## Hf3PbO8 (I-42m)
PBEsol results
highest zone-centre vibration of the computed cell: 678.8 cm⁻¹

## HfNiAs (P6_3/mmc)
PBEsol results
elastic constant C33: 208.4 GPa
elastic constant C44: 87.41 GPa
Poisson's ratio (Hill average): 0.306
longitudinal speed of sound in a polycrystal: 4.935 km/s
transverse speed of sound in a polycrystal: 2.607 km/s
elastic Debye temperature: 349.4 K

## Sn2ClF5 (I4mm)
r2SCAN results
computed band gap: 3.26 eV

## SiSn (Imm2), uniaxial [001] strain of -4.5%, laterally clamped
r2SCAN results
energy relative to the unstrained cell: 17.66 meV/atom
uniaxial stress, positive in tension: -4.429 GPa

## In4AlN3Sb2 (Imm2)
PBEsol results
volume: 20.5 Å³/atom

## RuRh3 (I4/mmm)
r²SCAN+D3(BJ)-ATM results
density of states within about 0.2 eV of the Fermi level: 1.171 states/eV per atom
mean Fermi velocity: 5.038 10⁵ m/s

## TiCu3 (Pm-3m)
PET-OMat-S (machine-learned potential) results
volume: 13.3 Å³/atom

## Ce2Co2Si5Ge (Amm2)
r2SCAN results
density of states within about 0.4 eV of the Fermi level: 1.238 states/eV per atom
highest zone-centre vibration of the computed cell: 412.2 cm⁻¹
energy of mixing from CeCoGe3 and CeCoSi3 in the I4mm structure: 0.198 meV/atom

## Sr5Ca3N4Se (Cm)
HSE06 results
mean distance from Ca to its 3 nearest neighbours: 2.461 Å
mean distance from Sr to its 3 nearest neighbours: 2.645 Å

## NiInCu2 (I-4m2), constrained to the NiAgCu2 lattice
r2SCAN results
mean distance to the nearest neighbour: 2.607 Å
mean distance from the In site to its 12 nearest neighbours: 2.612 Å

## Ga2SSeTe (Cm)
PBEsol results
remark: doubtful
mean electronic relative permittivity: 8.838
mean lattice thermal conductivity at 300 K: 4.556 W/(m K)
mean lattice thermal conductivity at 300 K with a single isotope of each element: 4.652 W/(m K)
long-wavelength refractive index (mean over directions): 2.973

## CdGa2SnO6 (P-3m1)
M06-HF results
computed smallest direct gap: 7.997 eV